With LAK with a full core hole on r²SCAN geometries, we obtain for an O atom (neighbours Zn at 1.89 Å (which has 4 O), In at 2.22 Å (6 O), In at 2.23 Å (6 O), In at 2.27 Å (6 O)) in non-crystalline InGaZnO<sub>4</sub> (defect-free, quenched sample 8, 1 eV broadening, energy scale calibrated to ZnO's measured peak) (remark: such values missed their lab check; a learned potential made the glass) an onset of the O K-edge absorption (where the cross-section reaches 0.25 Mb) of 531.94 eV, a centroid of the O K-edge absorption (over 528 to 548 eV) of 538.05 eV, a peak energy of the O K-edge absorption (1st of 4 peaks) of 534.0 eV, a peak energy of the O K-edge absorption (2nd of 4 peaks) of 538.1 eV, a peak energy of the O K-edge absorption (3rd of 4 peaks) of 541.0 eV and a peak energy of the O K-edge absorption (4th of 4 peaks) of 545.7 eV.